DFT results

Ce(CN2)F (Cmcm) | DFT-r2SCAN | mean Bader basin volume (Ce) 17.3 Å³ | mean Bader basin volume (C) 5.4 Å³ | mean Bader basin volume (N) 14.3 Å³ | mean Bader basin volume (F) 13.3 Å³
Cu6GeSi (P4/mmm) | DFT-r2SCAN | mean Bader basin volume (Cu) 11.3 Å³ | mean Bader basin volume (Ge) 14.9 Å³ | mean Bader basin volume (Si) 13.4 Å³
Y4RuPd (C2/c) | DFT-r2SCAN | mean Bader basin volume (Y) 20.7 Å³ | mean Bader basin volume (Ru) 32.0 Å³ | mean Bader basin volume (Pd) 39.3 Å³
SnTaTe2 (P-6m2) | r2SCAN+rVV10 | mean Bader basin volume (Sn) 33.8 Å³ | mean Bader basin volume (Ta) 16.0 Å³ | mean Bader basin volume (Te) 31.2 Å³
HfTi2Se4 (C2/m) | DFT-r2SCAN | mean Bader basin volume (Hf) 13.8 Å³ | mean Bader basin volume (Ti) 11.2 Å³ | mean Bader basin volume (Se) 27.9 Å³
BaAg2SnGe (I4mm) | DFT-r2SCAN | mean Bader basin volume (Ba) 27.0 Å³ | mean Bader basin volume (Ag) 22.9 Å³ | mean Bader basin volume (Sn) 27.9 Å³ | mean Bader basin volume (Ge) 24.1 Å³
Sc2RuC2 (P4/mbm) | DFT-r2SCAN | mean Bader basin volume (Sc) 9.0 Å³ | mean Bader basin volume (Ru) 16.9 Å³ | mean Bader basin volume (C) 11.1 Å³
AlHf3N2 (P63/mmc) | DFT-r2SCAN | mean Bader basin volume (Al) 21.4 Å³ | mean Bader basin volume (Hf) 13.5 Å³ | mean Bader basin volume (N) 11.8 Å³
Sr2ScPt4Si3 (P-4m2) | DFT-r2SCAN | mean Bader basin volume (Sr) 17.1 Å³ | mean Bader basin volume (Sc) 11.1 Å³ | mean Bader basin volume (Pt) 25.6 Å³ | mean Bader basin volume (Si) 14.9 Å³
N2H9InP2O8 (Fdd2) | DFT-r2SCAN | mean Bader basin volume (N) 15.6 Å³ | mean Bader basin volume (H) 2.2 Å³ | mean Bader basin volume (In) 11.3 Å³ | mean Bader basin volume (P) 2.8 Å³ | mean Bader basin volume (O) 16.0 Å³
YbOsB4 (Pbam) | DFT-r2SCAN | mean Bader basin volume (Yb) 12.4 Å³ | mean Bader basin volume (Os) 15.0 Å³ | mean Bader basin volume (B) 8.1 Å³
Na2AcPuO6 (P21/c) | r2SCAN+U | mean Bader basin volume (Na) 8.6 Å³ | mean Bader basin volume (Ac) 22.6 Å³ | mean Bader basin volume (Pu) 13.0 Å³ | mean Bader basin volume (O) 16.0 Å³
MnFePt3 (C2/c) | DFT-r2SCAN | mean Bader basin volume (Mn) 9.8 Å³ | mean Bader basin volume (Fe) 10.0 Å³ | mean Bader basin volume (Pt) 17.8 Å³
CrAuSn4 (P4/mcc) | DFT-r2SCAN | mean Bader basin volume (Cr) 13.8 Å³ | mean Bader basin volume (Au) 23.7 Å³ | mean Bader basin volume (Sn) 24.5 Å³
Zr2ZnAs (Amm2) | DFT-r2SCAN | mean Bader basin volume (Zr) 16.2 Å³ | mean Bader basin volume (Zn) 18.5 Å³ | mean Bader basin volume (As) 23.4 Å³
La3Ru2Ag (P4/mmm) | DFT-r2SCAN | mean Bader basin volume (La) 22.0 Å³ | mean Bader basin volume (Ru) 25.3 Å³ | mean Bader basin volume (Ag) 28.4 Å³
TaRh6Be5 (Immm) | DFT-r2SCAN | mean Bader basin volume (Ta) 11.3 Å³ | mean Bader basin volume (Rh) 19.4 Å³ | mean Bader basin volume (Be) 2.3 Å³
PaRuB4 (Cmmm) | DFT-r2SCAN | mean Bader basin volume (Pa) 16.8 Å³ | mean Bader basin volume (Ru) 13.6 Å³ | mean Bader basin volume (B) 7.9 Å³
NpCr2Si2C (P4/mmm) | DFT-r2SCAN | mean Bader basin volume (Np) 19.3 Å³ | mean Bader basin volume (Cr) 10.0 Å³ | mean Bader basin volume (Si) 17.3 Å³ | mean Bader basin volume (C) 10.8 Å³
BiTiO3Cl (C2/m) | r2SCAN+rVV10 | mean Bader basin volume (Bi) 18.9 Å³ | mean Bader basin volume (Ti) 6.9 Å³ | mean Bader basin volume (O) 13.4 Å³ | mean Bader basin volume (Cl) 28.8 Å³
LaCu6Ga4 (P-6m2) | DFT-r2SCAN | mean Bader basin volume (La) 21.4 Å³ | mean Bader basin volume (Cu) 14.1 Å³ | mean Bader basin volume (Ga) 15.4 Å³
K3CeTa2O9 (P-3m1) | DFT-r2SCAN | mean Bader basin volume (K) 17.1 Å³ | mean Bader basin volume (Ce) 15.4 Å³ | mean Bader basin volume (Ta) 9.1 Å³ | mean Bader basin volume (O) 14.4 Å³
BaAuCrTe3 (P21/m) | r2SCAN+rVV10 | mean Bader basin volume (Ba) 27.4 Å³ | mean Bader basin volume (Au) 22.5 Å³ | mean Bader basin volume (Cr) 12.8 Å³ | mean Bader basin volume (Te) 36.6 Å³
NiIrBi6 (C2/m) | r2SCAN+rVV10 | mean Bader basin volume (Ni) 15.0 Å³ | mean Bader basin volume (Ir) 23.7 Å³ | mean Bader basin volume (Bi) 30.4 Å³